We ran r2SCAN+rVV10 on the etch step (*N)3SiF + FNO(g) → (*N)2SiF2 + *N(NO) (FNO breaking the Si-N back bond) on a-Si3N4 slab carrying 4.3 F and 4.3 NH per nm² of surface (at the Si atom initially bonded to one F (1.58 Å) and three N (1.73, 1.77, 1.80 Å), 1.77 Å bond cleaved, 1.16 nm² surface cell) (remark: its edge-sharing tetrahedra may be unusually reactive; one patch of a glass that a learned potential made; one site of one small amorphous model; the surface is metastable, as it has a lower form) and found that its product Si-F bond length (new bond) is 1.57 Å and its length of the new N-N bond in the product is 1.36 Å.
When the reaction O-MoCl4* + H2O2 → O-MoCl3(OOH)* + HCl (co-reactant's ligand exchange; following O-H* + MoCl5 → O-MoCl4* + HCl; the grafted Mo is bonded to one O of the surface) on low-cristobalite SiO2(101) with 4.9 single silanol groups per square nanometre (periodic surface cell, 1.63 nm²) is calculated with transition-state theory on rev-vdW-DF2//r2SCAN+rVV10 (remark: r2SCAN+rVV10 missed its lab check on barriers; a lower path may exist; the products lie above the transition state; the saddle may be that of another motion), the log rate (base 10, s⁻¹ per free site) with the gas at 1 Torr as the initial state, at 200 °C is 4.1, the log rate (base 10, s⁻¹ per free site) with the gas at 1 Torr as the initial state, at 300 °C is 3.7, the log rate (base 10, s⁻¹ per free site) with the gas at 1 Torr as the initial state, at 400 °C is 3.4, the log10 of the rate constant in s⁻¹ from the adsorbed state at 100 °C is 4.7, the log10 of the rate constant in s⁻¹ from the adsorbed state at 200 °C is 6.6 and the log10 of the rate constant in s⁻¹ from the adsorbed state at 300 °C is 7.9.
When a Si DB with three C nearest neighbours near the interface of SiO2/4H-SiC, polar faces (0.8 Å into the 4H-SiC from interface 1, the Si face, (0001), of 4H-SiC against SiO2, total charge 0, reaction: Si• + HCl → Si-Cl + H) is calculated with r2SCAN (remark: one path at one site in one model; not checked against measurements), the reaction energy from isolated reactants to isolated products is 1.59 eV.
When zinc-blende-type AlN alloyed with Sr and Hf at cation fractions of 8.33% and 8.33%, respectively (cell and ions relaxed to zero stress, single Al40Sr4Hf4N48 SQS cell) is calculated with r2SCAN+rVV10, the V per cation is 22.79 Å^3.
We ran r2SCAN on a nearest-neighbor Y_{Hf}–Cu_{i} pair in monoclinic HfO2 (ground-state configuration in each charge state) (remark: the supercell may bias an open shell's anisotropy; not checked against measurements) and found that its algebraically smallest eigenvalue of Pij, the elastic dipole tensor, in the +1 charge state with EF at the valence-band edge (positive if the crystal expands) is 10.6 eV, its middle eigenvalue of the elastic dipole tensor, charge state +1, EF at the valence band maximum (positive for lattice expansion) is 16.3 eV and its maximum principal elastic dipole, charge +1, EF − E_VBM = 0 (positive for expansion) is 23.4 eV.
When one NO molecule in As2Se3 (amorphous) (lowest-energy interstitial site of one cell, centre 2.9 Å from the nearest pristine host atom, shortest contact with the host N···Se 2.86 Å) is calculated with r2SCAN on r2SCAN+rVV10 geometries (remark: not checked against measurements; a learned potential made the glass; the search can miss sites where the gas takes an electron or reacts), the insertion energy (from the gas phase, negative when bound) is -0.10 eV.
We ran r2SCAN on interstitial O near the a-HfO2/a-InGaZn4O7 interface (0.3 Å deep into amorphous HfO2 (interface 2), Q = +2 bonded to 1 O, Q = -2 bonded to 1 Hf + 1 In + 1 Zn) (remark: one site in one model; the glass itself may hold the carrier; includes a wider rearrangement of the stack; the defect moves or rebonds away from this site; not converged with the cell's size; its depth differs with its charge; the same calculation in HSE06 missed its lab check) and found that its (+1/0) charge transition level above the VBM of amorphous InGaZn4O7 is 0.76 eV.
When a nearest-neighbor B_{N}–H_{i} pair in h-BN (P6_3/mmc, hexagonal) (at the measured lattice, charge 0, spin 1/2, about Cs symmetry, nucleus: N with 3 B at 1.43 to 1.46 Å, 2.55 Å from the atom with the most spin, mean of 2 alike) is calculated with PBEsol on HSE06 geometries, the isotropic hyperfine parameter A_iso of ¹⁴N is 3.34 MHz, the nitrogen-14 anisotropic hyperfine parameter (A∥ − a)/2 is 1.51 MHz, the CQ(¹⁴N) is -0.59 MHz and the local spin population from Voronoi analysis is 0.026 electrons.
We ran transition-state theory on r2SCAN+rVV10 on one adsorbed In atom on an Mg(0001) substrate (remark: this method missed its lab check on barriers; only a scale, as the barrier is under 3 kT) and found that its single-path hopping rate in the most favourable direction at 25 °C is 3.9e+11 s⁻¹, its single-path hopping rate in the most favourable direction at 100 °C is 4.5e+11 s⁻¹, its single-path hopping rate in the most favourable direction at 250 °C is 5.2e+11 s⁻¹ and its single-path hopping rate in the most favourable direction at 400 °C is 5.7e+11 s⁻¹.
When a substitutional vanadium impurity at the Si site in Ni2Si (Pnma, orthorhombic) is calculated with PBEsol on r2SCAN geometries (remark: not checked against measurements), the defect formation energy of dissolved V, chemical potentials fixed by bulk V and bulk Si is 1.69 eV.
We ran PBEsol on HSE06 geometries on a nearest-neighbor B_{Si}–F_{O} pair in HfSiO4 (I4_1/amd, tetragonal) (charge -1, spin 1/2, about Cs symmetry, nucleus: Hf with 7 O at 2.09 to 2.32 Å and 1 F at 2.18 Å, 3.39 Å from the atom with the most spin) (remark: this charge is never the stable one; the isotropic part lacks core polarization) and found that its A_iso(¹⁷⁷Hf) is 30.7 MHz and its ¹⁷⁷Hf anisotropic hyperfine parameter b (A∥ = a + 2b) is 1.46 MHz.
We ran r2SCAN on a pair made of a substitutional vanadium impurity at the Si site and a C self-interstitial in 4H-SiC (4H polytype, charge +3, on the Si site with 4 C at 1.88 to 1.89 Å, atom: V with 5 C at 1.85 to 2.10 Å and 3 Si at 2.45 to 2.55 Å, part of the defect) and found that its QTAIM atomic charge of V in the ground state is 1.46 e.